First-principles data

Ag2BiZn2GaTe2O12 [I41/acd], (101) surface by r2SCAN (remark: may be polar) → surface energy 1.10 J/m²
PrScO3 [Pnma], (140) surface by r2SCAN → surface energy 1.54 J/m²
TiNiPd2 (100) [P4/mmm], spin polarization neglected by r2SCAN → surface energy 2.20 J/m²
CdZn2I6 [Pc], (10-1) surface by r2SCAN+rVV10 → surface energy 0.15 J/m²
LiIn2S4 (310) [Fd-3m] by r2SCAN → surface energy 0.13 J/m²
V3B7 (12-31) [P6/m] by r2SCAN → surface energy 2.64 J/m²
AlGe2Si2As (10-10) [P3m1] by r2SCAN (remark: may be polar) → surface energy 1.31 J/m²
Nb3Mo4 (10-11) [R-3m] by r2SCAN → surface energy 3.12 J/m²
LiAu2Sn (331) [Fm-3m] by r2SCAN → surface energy 0.57 J/m²
CuAlO2 [Pna21], (210) surface by r2SCAN → surface energy 1.19 J/m²
YNiC2 (211) [Amm2], spin polarization neglected by r2SCAN → surface energy 1.77 J/m²
YMg3Sb5Se6S6 (10-1) [Cm] by r2SCAN → surface energy 0.24 J/m²
Ca2Ta2O6F (211) [Fd-3m] by PBEsol (remark: perhaps lowered by a distortion) → surface energy 0.94 J/m²
La4Ir2Sn3Ge2 (10-1) [C2/m] by r2SCAN → surface energy 0.82 J/m²
BaMg2BiSb [Pnma], (103) surface by r2SCAN (remark: perhaps lowered by a distortion) → surface energy 0.58 J/m²
TiAuIn (331) [F-43m] by r2SCAN (remark: may be polar) → surface energy 1.46 J/m²
L10 PtHg (101) by r2SCAN → surface energy 0.88 J/m²
Sc2TiO5 (110) [Cmc21] by r2SCAN → surface energy 0.91 J/m²
Sc3GaB (210) [Pm-3m] by PBEsol → surface energy 1.46 J/m²
LaAcO2Te (10-10) [P3m1] by r2SCAN+rVV10 → surface energy 0.88 J/m²
TaNb6Al (01-12) [R-3m] by r2SCAN → surface energy 2.54 J/m²
ThPtSb3 (101) [Pbcm] by r2SCAN → surface energy 0.71 J/m²
ReOsAl (102) [I4mm] by r2SCAN → surface energy 2.78 J/m²
GdLu3O6 (110) [Ibca] by r2SCAN → surface energy 1.40 J/m²